HSE06 (relaxed in HSE06) predicts that interstitial Cl in amorphous InGaZnO4 of low density (5.53 g/cm³) (Fermi level at the conduction band minimum, against ½Cl2) (remark: a learned potential made the glass; not checked against measurements) has a standard deviation over sites of the formation energy (charge -1) of 0.34 eV.